crystal, case, theory, remark, BE(As 3d5/2) relative to E_vac of the surface prior to adsorption (single-line experimental calibration) [eV]
bare In0.5Ga0.5As(110) surface, "surface As atom (bonded to H, 2 Ga and In; 0.6 Å below the adsorbate-free surface's top heavy atom) beside reacted HBr (split into Br (on In) and H (on As)), adsorbed at an areal density of 0.69/nm²", PBEsol ΔSCF on r2SCAN+rVV10 geometries, "its lab check passed, but had no case like this; the alloy is an ordered stand-in; its calibration, in a metal, may not carry over; other products may be lower", 46.19
bare InAs(110), "surface As atom (bonded to H and 3 In; 0.4 Å below the adsorbate-free surface's top heavy atom) beside the adsorbed product of the step NH3 → NH2* + H* (NH3 dissociates at a bond to H), coverage 0.64 per nm²", PBEsol ΔSCF on r2SCAN+rVV10 geometries, "its lab check passed, but had no case like this; its calibration, in a metal, may not carry over; the product may have lower forms", 45.96